Formula & Symmetry & System & Functional & Result \\
\hline
ordered HgS$_{0.25}$Se$_{0.25}$Te$_{0.5}$ & I$\bar{4}$2m, tetragonal & +1.2% strain applied along the [110] axis & PBEsol & energy difference ΔE with respect to the unstrained lattice 0.556 meV/atom; uniaxial stress σ (positive in tension) 0.492 GPa \\
Al$_{2}$GeS & I-42d, no. 122 & -1.5% isotropic strain within the (110) plane & PBEsol & energy difference ΔE with respect to the unstrained lattice 4.226 meV/atom; average in-plane stress (tensile positive) -2.089 GPa \\
Y$_{2}$Sc$_{3}$In$_{2}$N$_{7}$ & R3m, no. 160 & -1.5% isotropic strain within the (0001) plane & r²SCAN & energy difference ΔE with respect to the unstrained lattice 7.947 meV/atom; average in-plane stress (tensile positive) -6.876 GPa \\
SrCa$_{2}$SSe$_{2}$ & Immm, no. 71 & -2.4% isotropic strain within the (001) plane & LDA & energy difference ΔE with respect to the unstrained lattice 11.10 meV/atom; average in-plane stress (tensile positive) -3.073 GPa \\
LaAgOSe & P4/nmm & -1% uniaxial strain along [001] & r²SCAN & energy difference ΔE with respect to the unstrained lattice 0.386 meV/atom; uniaxial stress σ (positive in tension) -0.616 GPa \\
GeSi$_{7}$ & P3m1, no. 156 & biaxially strained by -1.5% in the (10-10) plane, cell otherwise fixed & Tersoff (force field) & energy difference ΔE with respect to the unstrained lattice 6.705 meV/atom; average in-plane stress (tensile positive) -3.638 GPa \\
K2Ag2ThS4 & C2/m & -0.8% uniaxial strain along [100] & r²SCAN & energy difference ΔE with respect to the unstrained lattice 0.357 meV/atom; uniaxial stress σ (positive in tension) -0.568 GPa \\
Ag3AsSe4 & P-43m & -2.4% biaxial strain in the (111) plane & HSE06 & energy difference ΔE with respect to the unstrained lattice 6.199 meV/atom; average in-plane stress (tensile positive) -1.561 GPa \\